First-principles data

crystal  system  method  remark  E(TS) − E(adsorbed reactants) [eV]  energy of the activated complex with the isolated reactants taken as zero [eV]  E(TS) − E(adsorbed products) [eV]  overall E_a (max. rise from any state to a later state, incl. desorption) [eV]
amorphous SiO2 with a surface OH density of 4.1 nm⁻²  reaction O-H* + SiMe(NMe2)3 → O-SiMe(NMe2)2* + HNMe2 (first ligand exchange), computational cell spanning 1.45 nm^2  r2SCAN+rVV10  this method missed its lab check on barriers; one patch of a glass that a learned potential made  0.89  -0.48  1.48  0.89